scheelite-type calcium tungstate (ion: H, by: interstitial, directions: 3) was studied in a learned potential (on structures that it relaxed and DFT didn't), where its E_m (H_i, 3D, MLIP) equals 0.63 eV.

Within r²SCAN+rVV10, TiSn2O4 in No. 135 is found to have a formation energy from the elements of -2.3 eV per atom.

Within r²SCAN+rVV10, a (010)-oriented surface of Ga2P2HCl in No. 31 is found to have an IE (semilocal DFT) of 6.66 eV and an electron affinity χ from a semilocal functional of 4.33 eV.

Within r²SCAN, a (101)-oriented surface of PbVO3 in No. 99 (remark: may be polar) is found to have a surface energy of 0.7 J/m2.

Within r²SCAN+rVV10, Rb4Sr2ZrNbO7N in No. 7 is found to have a formation energy from the elements of -2.5 eV per atom.

Within r²SCAN, AgS3O10 in C2/c is found to have a V/N of 14 Å³ per atom.

Within r²SCAN, NaBa4Lu3H6O6 in No. 229 is found to have a theoretical smallest direct band-gap energy E_g,dir of 3.13 eV.

An interstitial hydrogen atom in HgBe2Te3 in No. 9 was studied in the study of a defect (r²SCAN+rVV10, against HSE06's band edges), where its ΔE_f of the defect at midgap under optimal growth conditions for its formation equals 1.74 eV.

TiTaAuN in No. 164 was studied in PBEsol, where its net spin moment equals 0.0 Bohr magnetons per atom.

Within r²SCAN, Y9C3O2NF6 in No. 8 is found to have a V/N of 15 Å³ per atom.

SrCaCu4 in Immm was studied in r²SCAN, where its net spin moment equals 0.0 Bohr magnetons per atom.

CoTiSbO6 in Cmm2 was studied in r²SCAN+U, where its modulus of rigidity (G) equals 124 GPa and its Young's modulus E equals 315 GPa.

KScTeSe in No. 160 was studied in r²SCAN+rVV10, where its formation energy from the elements equals -1.7 eV per atom.

Sn2GeS6 in P-31m was studied in r²SCAN+rVV10, where its V/N equals 22 Å³ per atom.

Within r²SCAN, the (110) surface of TaIrSn in F-43m is found to have a surface energy of 2.3 J/m2.

AlTiSbO6 in No. 102 was studied in r²SCAN, where its modulus of rigidity (G) equals 128 GPa and its Young's modulus E equals 322 GPa.

Within PBEsol, ZnTeO4 in No. 13 is found to have a K_0 of 139 GPa.

Ta3C2 in No. 186 was studied in r²SCAN, where its modulus of rigidity (G) equals 140 GPa and its Young's modulus E equals 360 GPa.

RaIn2Te4 in No. 66 was studied in r²SCAN+rVV10, where its formation energy from the elements equals -0.9 eV per atom.

Within HSE06, Li2Mg2Hg3Al2S9 in No. 1 is found to have a theoretical bandgap of 2.9 eV.

Within r²SCAN, Y2CoAl in No. 194 is found to have a V/N of 24 Å³ per atom.

Mg20BeSe20S in No. 1 was studied in HSEsol, where its formation energy from the elements equals -1.4 eV per atom.

Nd2Fe9Al8 in No. 166 was studied in r²SCAN, where its density equals 5.87 g/cm^3, its formation energy with respect to competing phases equals 51 meV atom⁻¹ and its density of states at the Fermi level equals 0.47 per eV per atom.

LaTiGe in No. 129 (elements: metals) was studied in r²SCAN, where its formation energy of the most stable exchange antisite pair equals 2.64 eV.